Formula	Space group	System	Method	Remark	Result
gas-phase reaction Cd(OH)2 → Cd(OH) + OH	-	-	PBE0-D3(BJ)	not checked against measurements	bond dissociation enthalpy (BDE) at 298 K 327.2 kJ/mol; entropy change of the reaction at 298 K and 1 bar 143 J/(mol K)
formation of the H⁺ fragment ion from gaseous SbHF⁺ by neutral loss of SbF	-	-	ωB97M-V//ωB97X-D3(BJ)	not checked against measurements	dissociation energy D_0 7.35 eV
amorphous oxide with a metal composition of In:Ga:Zn = 1:3:6	-	O atom (bonded to 1 Ga and 3 Zn; 2.73 Å from the defect) at an O vacancy (charge 0; the missing O was bonded to 1 Ga and 3 Zn; nearest metals Zn at 1.5 Å, Zn at 1.6 Å, Zn at 1.9 Å, Ga at 2.6 Å and Zn at 3.1 Å)	LAK on r²SCAN geometries	such values missed their lab check; a learned potential made the glass; includes a lasting rearrangement of the glass	electric quadrupole coupling constant C_Q of the O-17 nucleus -3.08 MHz
W (110), bare	-	reaction AlCl3 → AlCl2* + Cl* at a full inhibitor layer of butanethiol (bound by BuSH → C4H9* + S* + ½ H2; 2.7 per nm²), slab cell with a surface area of 1.48 nm²	r²SCAN+rVV10	an unconfirmed saddle; the inhibitors move aside, over an unknown barrier	d(Al–Cl) of the reacting pair at the TS 2.81 Å; d(Al–W) of the reacting pair at the TS 2.85 Å; d(Cl–W) of the reacting pair at the TS 2.48 Å
(2×2)-O/Ru(0001) (0.25 ML, hcp hollow)	-	Br atom (bonded to 3 Ru of the surface) of adsorbed atomic Br, adsorbed at an areal density of 0.99/nm²	RPBE ΔSCF on r²SCAN+rVV10 geometries	not checked against measurements	Br 3d5/2 binding energy shift relative to Br bonded to H in gas-phase HBr (work function of the adsorbate-free surface added) -3.12 eV
amorphous SiO2 with 4.1 OH per nm²	-	surface O atom (bonded to H and Si, and to Hf of the adsorbate; 0.3 Å below the adsorbate-free surface's top heavy atom) beside the adsorbed product of the step O-H* + O-Hf(OMe)3* → (O)2Hf(OMe)2* + MeOH (earlier: Hf(OMe)4 monomer binds at O-H and loses OMe as MeOH), coverage 0.69 per nm²	r²SCAN ΔSCF on r²SCAN+rVV10 geometries	its lab check passed, but had no case like this; one small patch, and a learned potential made the glass; the surface is metastable, as it has a lower form; the product may have lower forms	O 1s core-electron binding energy (CEBE) from the adsorbate-free substrate's vacuum level on a scale anchored to one measured line 539.95 eV; O 1s relative binding energy (substrate line set to zero) 1.75 eV; initial-state component of the O 1s binding energy shift with respect to the substrate line 1.41 eV; O 1s core-level shift from the substrate line (final-state part only) 0.34 eV
Cu8BaAs4	I4/m	r²SCAN geometry	r²SCAN+SOC + Boltzmann transport with a constant mean free path	the same calculation in r2SCAN missed its lab check; so anisotropic that a polycrystal's value can lie far from the mean	apparent carrier conc. n_Hall at 295 K (from magnitude of avg. RH) 1.49 ×10²² cm⁻³; ratio of Hall mobility to mean free path (in nm) at 295 K 1.82 cm² V⁻¹ s⁻¹
GeH2 adsorbed on bare Cu(111)	-	coverage 1.14 per nm², intact	r²SCAN+rVV10	this method missed its lab check; at best metastable, as a reacted form is lower in r2SCAN+rVV10	ΔE_ads (negative means binding) -2.75 eV
H-terminated Ge(111) (one H per top Ge atom) with 4.8 H per nm² replaced by I	-	A = 1.25 nm² per surface cell	r²SCAN+rVV10	-	Bader charge state (average net charge) of newly added I attached to 1 Ge -0.31 e; d_I-Ge (avg.), added I bound to 1 Ge 2.535 Å
adlayer of TiCp on N/Ti-terminated TiN(100)	-	lateral cell area: 1.34 nm²	optB88-vdW//rev-vdW-DF2	not checked against measurements; lies above a mixture of thinner and denser layers in rev-vdW-DF2	ΔEf per adsorbate at 1.5 nm^-2 vs. Ti(s), CH4(g), H2(g), mean 4.43 eV
the gas-phase reaction Rh(Me-amd)(CO)2 + NH3 → Rh(NH2)(CO)2 + HMe-amd	-	Me-amd: N,N'-dimethylacetamidinato	transition-state theory on r²SCAN-D4//PBE0-D3(BJ)	not checked against measurements; the saddle lies below the separated products; the reactants first form a complex; the barrier from the reactants' complex may be much higher	lg(k′/s⁻¹) at 200 °C and 100 Pa coreactant partial pressure, pseudo-first-order -5.2; lg(k′/s⁻¹) at 300 °C and 100 Pa coreactant partial pressure, pseudo-first-order -2.7; lg(k′/s⁻¹) at 400 °C and 100 Pa coreactant partial pressure, pseudo-first-order -1.0
cyclo-C(CH)CHCHCHCHCH adsorbed on Mo(110)	-	-	r²SCAN+rVV10//rev-vdW-DF2	the same calculation in rev-vdW-DF2 missed its lab check	formation energy relative to CH4(g) and H2(g) 5.54 eV
C49 HfSi2	Cmcm	(011) top surface, current in that plane and perpendicular to [100], single crystal with fully diffuse surfaces	r²SCAN + a Boltzmann size-effect model	not checked against measurements; its bulk resistivity comes from a calculation that missed its lab check	electrical resistivity as a 5 nm thin film at 295 K 80.3 μΩ cm; electrical resistivity as a 10 nm thin film at 295 K 58.8 μΩ cm; electrical resistivity as a 20 nm thin film at 295 K 46.8 μΩ cm
a 5-atom Ta cluster on bare MgO(100)	-	lowest form found, unreacted with the surface	r²SCAN+rVV10	this method missed its lab check	average adatom–adatom binding energy per atom of the cluster, isolated-adatom reference (positive = attractive) 3.40 eV; single-atom removal energy, referenced to an isolated adatom on the surface 4.64 eV; formation energy per atom relative to the bulk metal 2.96 eV; Eb/n relative to isolated gas-phase atoms (positive = bound) 5.34 eV; energy required to break up into separate 3- and 2-atom clusters on the surface 5.99 eV
SiH on Co(0001)	-	lateral cell area: 0.85 nm²	r²SCAN+rVV10//rev-vdW-DF2	not checked against measurements	mean energy of formation per adsorbate from SiH4(g) and H2(g) at 1.2 per nm² -0.73 eV
an isolated pair of neutral Ru and Sn atoms	-	lowest electronic state found	scalar-relativistic r²SCAN	-	energy of the HOMO with the atoms 0.35 Å apart -5.14 eV; energy of the HOMO with the atoms 0.4 Å apart -4.93 eV; energy of the HOMO with the atoms 0.45 Å apart -4.25 eV; energy of the HOMO with the atoms 0.5 Å apart -5.54 eV; energy of the HOMO with the atoms 0.6 Å apart -3.53 eV; energy of the HOMO with the atoms 0.7 Å apart -4.77 eV
oxidation of the Si–Ge bond in the SiGe cluster model SiH2(GeH3)-GeH3 by ClO⁻ in water	-	with 3 extra water molecules treated explicitly, 1 mol L⁻¹ etchant, oxidation via a multistep mechanism	ωB97M-V/C-PCM//B3LYP-D4	this method missed its lab check; ωB97M-V's barriers for Ge and SiGe are far above those from measured etch rates	ΔG‡(25 °C, largest rise from reactants or any earlier minimum) 55.0 kJ/mol; log10 k (Eyring, per bond, k in s⁻¹, 25 °C, 1 M etchant) 3.2
NH2/NH3-terminated AlN(0001), with NH2 on 3/4 and NH3 on 1/4 of the topmost Al atoms	-	reaction N-H* + HfCp2Cl2 → N-Hf(C5H5)2Cl* + HCl (HfCp2Cl2 = dichlorobis(cyclopentadienyl)hafnium), slab cell with a surface area of 1.00 nm²	r²SCAN+rVV10	the polar slab has an unscreened field	lower bound on the imaginary frequency of the transition state 1094 cm⁻¹; zero-point correction to the TS energy referenced to the separated reactants -0.14 eV
amorphous oxide with a metal composition of In:Ga:Zn = 5:1:3	-	In atom (bonded to 6 O at 2.08 to 2.39 Å), quenched, defect-free, sample ID 2	r²SCAN	such values missed their lab check, which had only other elements; a learned potential made the glass	¹¹⁵In quadrupolar coupling constant C_Q -103 MHz; asymmetry parameter of the nuclear quadrupole interaction 0.44
amorphous oxide with a metal composition of In:Ga:Zn = 2:1:1	-	O atom (bonded to 3 In and 1 Zn at 2.04 to 2.40 Å), quenched, defect-free, sample ID 7	r²SCAN	such values missed their lab check; a learned potential made the glass	electric quadrupole coupling constant C_Q of the O-17 nucleus 2.62 MHz; asymmetry parameter of the nuclear quadrupole interaction 0.49
Co(CO)3(NO) surface species on a CoSi2(111) slab with silicon termination	-	-	RPBE//rev-vdW-DF2	the same calculation in rev-vdW-DF2 missed its lab check	binding energy to the surface (negative if bound) 0.21 eV; formation energy referenced to solid Co and gas-phase CH4, H2O, NH3 and H2 8.94 eV
clean (110) surface of NiAl	-	surface Al atom (bonded to 6 Ni and 2 Al, and to F of the adsorbate; 0.1 Å above the adsorbate-free surface's top heavy atom) beside reacted hexafluorobutadiene (split into 2 × F (on Al) and C4F4 (on Al and Ni)), adsorbed at an areal density of 1.08/nm²	r²SCAN ΔSCF on r²SCAN+rVV10 geometries	its lab check passed, but had no case like this; other products may be lower	Al 2p3/2 relative binding energy (substrate line set to zero) 0.42 eV; initial-state component of the Al 2p3/2 binding energy shift with respect to the substrate line 0.53 eV; Al 2p3/2 core-level shift from the substrate line (final-state part only) -0.11 eV
antiparallel bilayer of SnS2 on H-MoTe2 sliding from AbA BaC to AbA CbA stacking	-	anion positions in capital letters, lowest plane first, strained to remove the lattice mismatch	optB86b-vdW	not checked against measurements; rough, as the gap is nearly or fully closed	shift in the vacuum electrostatic potential step, Δ(V_above − V_below) -15.9 mV; switchable P_2D (half the absolute change in vertical dipole per area) 0.070 pC/m
Si(001)(2×1)-H	-	band of the scissor of GeH2 bonded to two Si (one mode per cell) at the reacting site before the step H* + H* → H2(g) (with one atom from each of two neighbouring top atoms that aren't dimerised (SiH-H and GeH-H); each site atom also has an outer H), A_cell = 2.4 nm²	r²SCAN+rVV10	not checked against measurements; this method's intensities are noisy on Si and Ge, and weak ones by twofold or more	absolute IR intensity A per cell (E-field perpendicular to the surface) 4.7 km/mol